When 2H-WSe2 (P63/mmc) with Sb on 6.25% of the Se sites (2.0×10²¹ cm⁻³) (bulk layered crystal, periodic array of neutral dopants, at the undoped r2SCAN+rVV10 lattice, no spin-orbit coupling) is calculated with LAK on r2SCAN+rVV10 geometries (remark: not checked against measurements), the number of free holes per dopant atom is 1.
We ran PBEsol on r2SCAN+rVV10 geometries on Gd-doped 180° (110) domain wall (Gd on the Hf site) in the polar orthorhombic Pca2_1 phase of HfO2 (reversed-tetragonal wall with registered polar layers, Q = -1, defect located at (0, 0, 0) in the non-polar parent's cell, one defect per 73 Å² of domain wall, DW motion with oxygen crossing the cation layer) (remark: not checked against measurements; depends on the cell's width; uncorrected for its images' field, which can attract the wall) and found that its overall DW propagation barrier across the defect site (easier direction) is 0.342 eV and its E_a for domain-wall motion past the defect (overall, hard direction) is 0.393 eV.
When thermal ALD of CuAl2 on Al/Cu-terminated θ-CuAl2(101) from [Cu(Me-amd)]2, then Al(CH3)2Cl, then H2 (doses: 10 Pa for 2 s then 100 Pa for 10 s then 100 Pa for 10 s, with 5 s purges, Me-amd: N,N'-dimethylacetamidinate) is calculated with a mean-field microkinetic model on r2SCAN+rVV10//rev-vdW-DF2 (worse than guessing on published processes) (remark: this model missed its lab check; growth from the precursor alone may be false; the precursor already loosens a ligand as it lands; the model has no sink for the precursor's carbon, so any that stays limits growth; saturation is unsure, as dense layers rebuild the surface; growth, off the film's composition, with solid C favoured; the co-reactant alone keeps depositing its own metal), the net Al deposition per ALD cycle at 200 °C is 0.059 atoms/nm² and the net Cu deposition per ALD cycle at 200 °C is 0.16 atoms/nm².
When copper at an interstitial site (Cu_i) in cubic cadmium telluride (lowest-energy state along the hop path) is calculated with r2SCAN (remark: a rival form or path lies close; not checked against measurements), the relaxation volume for q = +1, E_F at the VBM is 12.6 Å^3 and the defect relaxation volume in charge state +1 at E_F = E_CBM is 25.4 Å^3.
When Br-covered Ag(111) at a coverage of 13.9 Br atoms/nm², starting from the clean surface (0.86 nm² supercell) is calculated with r2SCAN+rVV10 (remark: a rebuilt layer, which a real surface needn't reach; this method missed its lab check on level shifts), the work function (WF) is 5.71 eV and the ΔWF vs. unmodified surface is 1.21 eV.
We ran ωB97M-V//ωB97X-D3(BJ) on gaseous RuH(iPr-amd)(CO)2 (name: dicarbonyl(N,N'-diisopropylacetamidinato)hydridoruthenium) and found that its N 2p contribution to the orbital from which the electron is removed in vertical ionisation is 76 %, its Ru 4d contribution to the orbital from which the electron is removed in vertical ionisation is 10 %, its C 2p contribution to the orbital from which the electron is removed in vertical ionisation is 8 % and its RMS radius of the orbital vacated by vertical ionization is 1.9 Å.
When the aqueous cleavage of the Ge-H bond of GeH3-H by acid hydrolysis with H3O⁺ (3 further explicit waters, etchant at 1 mol/L, direct path with no adduct) is calculated with PBE0-D3(BJ)/SMD//B3LYP-D4 (remark: this method missed its lab check), the complexation free energy at 25 °C (reactant complex minus separated reactants) is 29.3 kJ/mol, the ΔG_TS relative to the free reactants at 25 °C (Ge–O formed, Ge–H broken, 2 H transferred) is 139.3 kJ/mol and the G(product complex) − G(separated reactants) at 25 °C is 29.8 kJ/mol.
When single hydrogen atom at an oxygen vacancy site in amorphous In-Sn-Zn oxide, cation ratio In:Sn:Zn = 4:1:1 (average over sites, Fermi energy at the conduction band bottom, with respect to ½O2 and ½H2) is calculated with HSE06 (remark: a learned potential made the glass; not checked against measurements; some of its traps are shallow in r2SCAN, and may ionise in a larger cell; at some sites another trap is over 1 eV lower), the formation energy at charge -1 is 4.75 eV.
We ran r2SCAN on HSE06 geometries on a defect pair of a zirconium atom occupying an aluminum lattice site and a missing aluminum atom (ZrAl–VAl) in w-aluminum nitride (charge -1, spin 1/2, about C1 symmetry, nucleus: N with 4 Al at 1.89 to 1.90 Å, 2.89 Å from the atom with the most spin, the higher in isotropic coupling's size of 2 such) (remark: in a test radical the isotropic part was over 25% off the all-electron value) and found that its isotropic part of the nitrogen-14 hyperfine tensor is 5.12 MHz and its axial part b of the ¹⁴N hyperfine interaction (A∥ = a_iso + 2b) is 2.20 MHz.
When a defect pair of a magnesium atom occupying an indium lattice site and a missing oxygen atom (MgIn–VO) in bixbyite indium sesquioxide (In sublattice position coordinated by 6 O atoms, mean separation 2.19 Å, total spin magnetization 1 μB (charge state +2), 0 μB (charge state +1), metastable state of the +1 defect) is calculated with DD-r2SCAN (remark: the host also self-traps holes; from an extrapolated curve; such barriers missed their lab check, and real ones can be far lower), the classical barrier to hole trapping by the defect in charge state +1, from configuration-coordinate curves is 0.04 eV and the Marcus-theory energy barrier to hole capture, initial charge +1 is 0.06 eV.
We ran optB86b-vdW on a MoS2 multilayer of 5 layers stacked AbA BaB AcA CaC AcA (site order: bottom to top, uppercase = anion) (remark: not checked against measurements; this method probably binds layers somewhat too strongly) and found that its interlayer binding energy per unit area per interface is 25.31 meV/Å^2.
When a bismuth atom occupying a silicon lattice site (BiSi) in sinoite (disilicon dinitride oxide) (charge -2, spin 1/2, about C1 symmetry, nucleus: N with 3 Si at 1.72 to 1.74 Å, 3.18 Å from the atom with the most spin) is calculated with HSE06 (remark: this charge is never the stable one), the p-orbital spin population in the atom's PAW sphere is 0.024 electrons.
When dissolved In in ditantalum nitride (Ta2N) (space group P-31m) (Δμ_i ≤ 0 and vacancy E_f ≥ 0 as the only bounds on the rich limits, no limits from other compounds) is calculated with r2SCAN (remark: this method missed its lab check), the Ta-rich equilibrium activation enthalpy of diffusion via V_Ta, with its most stable site as the zero of energy is 6.08 eV and the equilibrium activation energy Q for diffusion via Ta vacancies in the N-rich limit, measured from its lowest-energy site is 4.54 eV.
When the etch step *Ga + *NH2 + HCl(g) + H2O(g) → *Ga-Cl + H2O(g) + NH3(g) (HCl turning NH2 into NH3, with H2O as the proton's relay) on GaN(0001), with NH2 on three in four of the top Ga atoms and NH3 on the rest (1.05 nm² cell) is calculated with r2SCAN+rVV10 (remark: not checked against measurements; the polar slab has an unscreened field), the E_ads of both molecules together before reaction (negative if bound) is -0.93 eV, the reaction energy ΔE = E(separated products) − E(separated reactants) is -1.33 eV, the ΔE_rxn (separated reactants → adsorbed products, before desorption) is -1.85 eV and the energy change on desorption of both gaseous products is 0.51 eV.
When a free-standing 0.95 nm diameter [001] nanowire of titanium disilicide (TiSi2) (space group Cmcm) (wire stoichiometry Ti6Si12, 18 atoms in the 1D unit cell, temperature 300 K, axial current flow) is calculated with PBEsol on rescaled r2SCAN geometries (remark: not checked against measurements; its moments gain little, and may vanish with more k-points), the conductance in the ballistic limit is 3.87 G₀, the ballistic electrical conductance divided by cross-section area is 0.424 ×10¹⁵ S/m², the ballistic G/A as a fraction of the bulk value is 1.11 and the σ/σ_bulk in the constant relaxation time approximation with τ = τ_bulk is 0.621.
When an O atom (in C5H5MgO3; bonded to 2 O) of the adsorbed product of the step O-Mg(C5H5)* + O3 → O-Mg(C5H5O3)* (earlier: MgCp2 binds at O-H and loses Cp as CpH) on OH-terminated MgO(111) with a bridging OH density of 13.1 nm⁻² (surface concentration Γ = 1.09 nm⁻²) is calculated with r2SCAN on r2SCAN+rVV10 geometries (remark: the product may have lower forms; less sure, as electrons probably drifted into a level that the hole pulls down), the final-state Bader charge of O, including the core-hole charge is 0.00 e and the number of electrons gained by the adsorbate on core-hole formation from Bader analysis, which overestimates the charge transfer is 0.11.
We ran HSE06 on interstitial Pt in zinc-blende AlP (space group F-43m) (remark: a lower state may be missing; a charge may not be stable; this method missed its lab check) and found that its highest thermodynamically stable charge state is 2 e.
When Mo(CH2CHCH2)4 + Zn(C2H5)2 → Mo(CH2CHCH2)3(C2H5) + Zn(CH2CHCH2)(C2H5) (gas-phase ligand exchange) is calculated with r2SCAN-D4 on a saddle from the learned potential OrbMol-v2 (remark: not checked against measurements; DFT didn't confirm this saddle), the E_el(TS) − ΣE_el(isolated reactants) for the singlet path is 112.4 kJ/mol.
We ran rev-vdW-DF2 on an ordered monolayer of the alcohol C8H18O (R-OH → RO* + ½ H2, R = octyl) on bare Cu(100) surface (areal density 5.26 nm⁻², 2-molecule supercell) (remark: this kind of calculation missed its lab check; such tilts were far too large) and found that its tail tilt ⟨θ⟩ from the surface normal is 33 degrees.
When a C atom (bonded to 2 H, O and C; one of 4 alike) of intact adsorbed Si(OEt)4 on clean monoclinic HfO2(-111) surface (surface concentration Γ = 0.76 nm⁻²) is calculated with r2SCAN+rVV10, the bond length d(C-H) is 1.09 Å, the bond length d(C-O) is 1.45 Å, the C–C bond length is 1.51 Å and the perpendicular height above the outermost heavy atom of the adsorbate-free substrate is 2.2 Å.
We ran HSE06 on r2SCAN geometries on an O atom (bonded to 1 In and 3 Zn; 3.43 Å from the defect) at interstitial H (charge -1; as a hydroxyl; nearest metals Zn at 2.4 Å, Zn at 2.4 Å, In at 2.6 Å, In at 2.7 Å and Zn at 2.7 Å) in indium zinc oxide (amorphous, 1 In per 2 Zn) (remark: such values missed their lab check; a learned potential made the glass; it may ionize in a larger cell; metals trap two of the electrons, and in HSE06 such forms are almost never as stable as charge +1; includes a lasting rearrangement of the glass) and found that its NQCC C_Q for ¹⁷O is 2.12 MHz.
We ran HISS on Hf on Al's site next to interstitial H in α-Al2O3 (space group R-3c) (net spin 1 μB at charge -1 and 0 μB at charge -2, in a metastable form at charge -1) (remark: this method missed its lab check) and found that its (-1/-2) level relative to the valence band maximum is 7.65 eV and its (-1/-2) level's depth below the conduction band minimum is 1.80 eV.
We ran optB88-vdW//rev-vdW-DF2 on the surface reaction Al(CH3CH(CH2)CH3)Cl(ads) → AlCl(ads) + CH3CH(CH2)CH3(ads) on RuAl(110) with Al/Ru termination (remark: this method puts whole depositions too far uphill) and found that its energy of reaction with all species adsorbed separately is -0.03 eV.
When the O-site F dopant in a-InGaZnO4 (3 K/ps quench) (E_F = E_CBM, chemical potentials from ½F2 and ½O2, O site with bonds of 1.90 Å to Ga, 1.92 and 2.01 Å to Zn and 2.30 Å to In before substitution) is calculated with HISS (remark: a learned potential made the glass; not checked against measurements; one site in one model; includes a lasting rearrangement of the glass), the formation energy at charge +1 is -0.08 eV.